First-principles data

DFT-r2SCAN predicts that La2MgSi2Te2 in R-3m has a formation energy per atom of -1.15 eV atom⁻¹.
DFT-r2SCAN gives Ca2N3V in No. 15 a formation energy per atom of -1.41 eV atom⁻¹.
DFT-r2SCAN predicts that BGeSc in No. 63 has a formation energy per atom of -0.46 eV atom⁻¹.
DFT-r2SCAN gives Ge2LaPd in No. 63 a formation energy per atom of -0.89 eV atom⁻¹.
DFT-r2SCAN predicts that KNiSe2 in No. 166 has a formation energy per atom of -0.65 eV atom⁻¹.
r2SCAN+U gives Ca2CoMoO6 in No. 146 a formation energy per atom of -2.47 eV atom⁻¹.
r2SCAN+D4 predicts that H3IS in No. 160 has a formation energy per atom of -0.14 eV atom⁻¹.
r2SCAN+rVV10 predicts that Cs2CeBr6 in Fm-3m has a formation energy per atom of -1.99 eV atom⁻¹.
DFT-HSE06 gives GaAlP2 in P-4m2 a formation energy per atom of -0.63 eV atom⁻¹.
r2SCAN+rVV10 predicts that ordered La3In0.5Ga0.5 in No. 6 has a formation energy per atom of -0.34 eV atom⁻¹.
DFT-r2SCAN predicts that half-Heusler PtSnZr has a formation energy per atom of -1.15 eV atom⁻¹.
DFT-r2SCAN predicts that CIn2Pb5Zr2 in No. 166 has a formation energy per atom of -0.28 eV atom⁻¹.
DFT-r2SCAN predicts that CaSnZn in No. 186 has a formation energy per atom of -0.59 eV atom⁻¹.
rev-vdW-DF2 gives In2Se2Ta in No. 160 a formation energy per atom of -0.52 eV atom⁻¹.
DFT-r2SCAN predicts that AlB4Tc3W in No. 44 has a formation energy per atom of -0.42 eV atom⁻¹.
DFT-HSE06 gives layered LiCrO2 in R-3m a formation energy per atom of -2.34 eV atom⁻¹.
r2SCAN+rVV10 gives CReY in No. 12 a formation energy per atom of -0.17 eV atom⁻¹.
DFT-r2SCAN gives LiO4SiY in No. 33 a formation energy per atom of -3.25 eV atom⁻¹.
DFT-r2SCAN predicts that Ge2Pd2Tb in No. 139 has a formation energy per atom of -0.85 eV atom⁻¹.
r2SCAN+rVV10 gives I3OW in No. 71 a formation energy per atom of -0.76 eV atom⁻¹.
DFT-r2SCAN predicts that ThBe2H2 in P-3m1 has a formation energy per atom of -0.26 eV atom⁻¹.
r2SCAN+D4 gives MoAsTe in P63/mmc a formation energy per atom of -0.29 eV atom⁻¹.
DFT-r2SCAN predicts that O21P6SiTh2 in No. 11 has a formation energy per atom of -2.80 eV atom⁻¹.
DFT-r2SCAN predicts that AuMn2Zn in No. 225 has a formation energy per atom of -0.20 eV atom⁻¹.
r2SCAN+rVV10 predicts that Ag2CeBr6 in P-31m has a formation energy per atom of -1.18 eV atom⁻¹.
DFT-r2SCAN gives Al2CuP5 in No. 31 a formation energy per atom of -0.38 eV atom⁻¹.
DFT-r2SCAN predicts that S2SnZn in No. 62 has a formation energy per atom of -0.70 eV atom⁻¹.
DFT-r2SCAN gives Ge2Ru2Sr in No. 139 a formation energy per atom of -0.55 eV atom⁻¹.
DFT-r2SCAN predicts that B6O13Zn4 in No. 217 has a formation energy per atom of -2.31 eV atom⁻¹.
DFT-r2SCAN predicts that Ca2MgPt2 in No. 71 has a formation energy per atom of -0.94 eV atom⁻¹.
DFT-r2SCAN gives Hf2N2S3Sc2 in No. 166 a formation energy per atom of -2.03 eV atom⁻¹.
DFT-r2SCAN gives BaPd2Cd2 in I4/mmm a formation energy per atom of -0.51 eV atom⁻¹.